{"formula": "CaIrAl4Si2", "sg": "P4/mmm", "case": "shear strain of +2.4% between the [100] and [001] directions", "xc": "optB88-vdW", "average DOS within approximately ±0.2 eV of the Fermi level [states/eV per atom]": 0.205, "strain energy per atom [meV per atom]": 1.679, "shear stress τ [GPa]": 1.211}
{"formula": "Na3NO3Se", "sg": "R3c", "xc": "GGA-PBEsol", "remark": "without LO-TO splitting", "highest Γ-point phonon frequency [cm^-1]": 893}
{"formula": "CsRbLi2Br4", "sg": "Imm2", "case": "+1.2% shear strain between [100] and [010]", "xc": "GGA-PBEsol", "electron effective mass m* [m_e]": 0.37}
{"formula": "Ga4TeSe3", "sg": "P63mc", "case": "+1% uniaxial strain along [1-100]", "xc": "HSE06@PBE", "calculated band gap [eV]": 0.99}
{"formula": "YbCo2Ga2", "sg": "I4/mmm", "xc": "MN12-SX", "average DOS within approximately ±0.2 eV of the Fermi level [states/eV per atom]": 0.440}
{"formula": "Fr2AsOF5", "sg": "I4mm", "xc": "PET-MAD-S 1.6 (machine-learned potential)", "K0 [GPa]": 23}
{"formula": "IrCu2Al4", "sg": "Cmmm", "xc": "BEEF-vdW", "K0 [GPa]": 132}
{"formula": "RaMgSbH", "sg": "P3m1", "case": "using the RaMgAsH cell parameters", "xc": "r²SCAN", "Debye temperature from elastic constants [K]": 251.7}
{"formula": "Pb3GeO8", "sg": "P2", "case": "-4.5% equibiaxial strain in (001), other strain components zero", "xc": "r²SCAN", "mean in-plane stress (negative in compression) [GPa]": -19.18}
{"formula": "AuCd2", "sg": "Immm", "xc": "r²SCAN", "average DOS within approximately ±0.2 eV of the Fermi level [states/eV per atom]": 0.295, "⟨vF⟩ [10⁵ m/s]": 12.96}
{"formula": "Ta2Co12AlGa", "sg": "I4/mmm", "xc": "GGA-PBEsol", "enthalpy of formation [eV per atom]": -0.17}
{"formula": "C16H10HgN4S4", "sg": "C2", "case": "-2.4% equibiaxial strain in (001)", "xc": "PET-OMAD-S+D3(BJ) (machine-learned potential)", "strain energy per atom [meV per atom]": 1.151, "mean in-plane stress (negative in compression) [GPa]": -0.737}
{"formula": "MoRh3Al2", "sg": "P4/mmm", "xc": "r²SCAN", "enthalpy of formation [eV per atom]": -0.81}
{"formula": "WMoP2Sb2", "sg": "Cm", "xc": "r²SCAN", "unit-cell parameter a [angstrom]": 12.04, "unit-cell parameter b [angstrom]": 3.285, "c-axis length [angstrom]": 5.445, "crystal density [g/cm³]": 9.024, "average nearest-neighbor distance [angstrom]": 2.505, "conventional unit cell angle β [deg]": 90.14}
{"formula": "Ca2Ag2Bi2Se3S3", "sg": "Pm", "case": "using the Sr2Ag2Bi2Se3S3 cell parameters", "xc": "GGA-PBEsol", "remark": "doubtful", "reciprocal of the direction-averaged inverse hole effective mass [m_e]": 1.232}
{"formula": "In3S4", "sg": "C2/m", "xc": "GGA-PBEsol", "min. optical phonon freq. at Γ (imag. as negative) [cm^-1]": 60.74}
{"formula": "SnGeO3", "sg": "P-31m", "xc": "r²SCAN", "calculated band gap [eV]": 1.51}
{"formula": "Cu2GeS2Te", "sg": "Imm2", "xc": "WC", "min. optical phonon freq. at Γ (imag. as negative) [cm^-1]": 63.04}
{"formula": "BaAg2ZrTeS2Se", "sg": "P1", "xc": "HSE", "calculated band gap [eV]": 2.11}
{"formula": "SnPb4S2Te3", "sg": "I4mm", "case": "-0.8% equibiaxial strain in (001)", "xc": "r²SCAN", "volume [Å³/atom]": 31.2}
{"formula": "Sn2Hg3Se2Te3", "sg": "C2/m", "xc": "revTPSS", "calculated band gap [eV]": 0.00}
{"formula": "Ru6CoAu", "sg": "Pm-3", "xc": "GGA-PBEsol", "enthalpy of formation [eV per atom]": 0.55}
{"formula": "Pt5CuP", "sg": "P4/mmm", "case": "+1.5% biaxial strain in the (001) plane, other dimensions held", "xc": "HSE", "average DOS within approximately ±0.2 eV of the Fermi level [states/eV per atom]": 0.536}
{"formula": "Mo3WTe8", "sg": "Imm2", "case": "ε_[100] = -1.6%, uniaxial", "xc": "DFT-LDA", "volume [Å³/atom]": 24.2}